Calculated properties

- gaseous IrCp(CO)(PMe3), name: carbonyl(cyclopentadienyl)(trimethylphosphine)iridium: G0W0@ωB97X-D3(BJ)//ωB97X-D3(BJ) (remark: not checked against measurements) negative of the energy of occupied level 7 relative to vacuum, counted from the highest, degenerate levels grouped 11.2 eV, negative of the energy of occupied level 8 relative to vacuum, counted from the highest, degenerate levels grouped 12.2 eV, negative of the energy of occupied level 9 relative to vacuum, counted from the highest, degenerate levels grouped 13.1 eV, negative of the energy of occupied level 10 relative to vacuum, counted from the highest, degenerate levels grouped 13.8 eV, negative of the energy of occupied level 11 relative to vacuum, counted from the highest, degenerate levels grouped 13.9 eV, negative of the energy of occupied level 12 relative to vacuum, counted from the highest, degenerate levels grouped 14.1 eV
- fluorinated bixbyite Y2O3(111), with 3.1 bridging F per nm², C atom (in C5HF6O2; bonded to H and 2 C) of reacted hexafluoroacetylacetone (enol) (split into C5HF6O2 (on Y) and H (on O)), coverage 0.52 per nm²: r²SCAN+rVV10 (remark: other products may be lower) internuclear distance of the carbon-hydrogen bond 1.08 Å, shortest C-C bond distance 1.39 Å, largest bond length d(C–C) 1.41 Å, z − z(top heavy atom of the adsorbate-free surface) 2.1 Å
- sapphire (aluminium oxide), Ca–Zn defect pair (Ca_Al–Zn_Al), charge -1, spin 1/2, about C1 symmetry, nucleus: O with 2 Al at 1.84 to 1.90 Å, 1 Zn at 2.04 Å and 1 Ca at 2.12 Å, 2.2 Å from the atom with the most spin: DFT-HSE06 ¹⁷O isotropic hyperfine coupling constant -70.4 MHz, A_dip(¹⁷O) (A∥ = A_iso + 2A_dip) -70.3 MHz, ¹⁷O nuclear quadrupole coupling e²Qq/h -7.05 MHz, ηQ 0.59, integrated spin magnetization in the atom's Voronoi volume 0.427 electrons, integrated s spin density inside the atomic PAW sphere 0.012 electrons
- abstraction CrO₂Cl₂(g) + SiH₃(g) → CrO₂Cl(g) + SiH₃Cl(g): transition-state theory with Eckart tunneling on ωB97M-V//ωB97X-D3(BJ) (remark: not checked against measurements; overstated, as the saddle lies below the reactants) log10 of the high-pressure-limit rate constant (cm³ molecule⁻¹ s⁻¹) at 100 °C -12.2, log10 of the high-pressure-limit rate constant (cm³ molecule⁻¹ s⁻¹) at 200 °C -12.3, log10 of the high-pressure-limit rate constant (cm³ molecule⁻¹ s⁻¹) at 300 °C -12.4, log10 of the high-pressure-limit rate constant (cm³ molecule⁻¹ s⁻¹) at 400 °C -12.4
- indium gallium zinc oxide (space group P2/m, No. 10), Si–vacancy defect pair (Si_Ga–V_In), with an ordered cation distribution, In sublattice site surrounded by 6 O at 2.19 Å on average, net spin moment 2 μB when the charge is +2 and 1 μB when it is +1: DFT-r2SCAN (remark: the same atoms are lower as another defect; from an extrapolated curve; such values missed their lab check) Franck–Condon energy EFC in final charge state +2, from the ground-state geometry of initial charge state +1 0.96 eV
- a single Fe adatom at a close-packed step of Au(100): r²SCAN+rVV10 total-energy difference, adatom at the base of the step minus adatom on the terrace -0.170 eV
- bare (110) surface of RuAl, ordered monolayer of the thiol C12H26S (R-SH → RS* + ½ H2, R = dodecyl): BEEF-vdW on rev-vdW-DF2 geometries (remark: this kind of calculation missed its lab check; r2SCAN+rVV10's magnetism here may be an artefact) packing density with the lowest energy per molecule among 3.19, 3.99 and 5.32 3.99 molecules/nm²
- excess Pt atom in non-crystalline Si₂N₂O, q = +1, EF = Eg/2 above the VBM, average of the lowest-energy sites of all cells: DD-PBE0 on r²SCAN geometries (remark: not checked against measurements; a learned potential made the glass; the guest binds to a flaw of the glass in some cells) solution energy relative to a free Pt atom -1.97 eV
- gaseous V(tBu)Cl3, name: (tert-butyl)trichlorovanadium: r²SCAN-D4//ωB97X-D3(BJ) (remark: not checked against measurements) E(neutral) − E(anion) with both at the neutral equilibrium geometry 2.20 eV, adiabatic electron affinity including structural rearrangement of the anion 2.83 eV, VDE of the anion after isomerisation 3.20 eV
- amorphous Ga-Zn oxide (Ga:Zn = 1:1), Ga atom (bonded to 4 O at 1.81 to 1.87 Å), defect-free, quenched sample 5: LAK on r²SCAN geometries (remark: such values missed their lab check; a learned potential made the glass) ⁷¹Ga QCC (C_Q) 15.8 MHz
- (101) surface of α-cristobalite SiO₂ with a single-silanol density of 4.9 nm⁻², C atom (in C4H11N2Sb; bonded to 3 H and N; C-N 1.47 Å; one of 2 alike) of the adsorbed product of the step O-Sb(NMe2)2* + H → O-Sb(NMe2)(NMeCH2)* + H2 (earlier: Sb(NMe2)3 binds at O-H and loses NMe2 as HNMe2), adsorbate coverage of 0.61 per nm²: PBEsol ΔSCF on r²SCAN+rVV10 geometries (remark: not checked against measurements; the product may have lower forms; less sure, as electrons probably drifted into a level that the hole pulls down) core-level C 1s binding-energy shift (relative to C bonded to 3 H and N in gaseous Sb(NMe2)3) 0.39 eV
- a-InGaZnO (In:Ga:Zn = 1:1:4), O atom (bonded to 1 Ga and 3 Zn; 2.79 Å from the defect) at an O vacancy (charge +2; the missing O was bonded to 1 Ga and 3 Zn; nearest metals Ga at 1.8 Å, Zn at 2.0 Å, Zn at 2.3 Å, Zn at 2.5 Å and Ga at 2.9 Å): HSE06 on r²SCAN geometries (remark: such values missed their lab check; a learned potential made the glass) ¹⁷O quadrupole coupling C_Q (eQV_zz/h) -2.86 MHz